{"compound": "UPTe", "space_group": "I4/mmm", "method": "PBE", "calculated band gap [eV]": 0.00}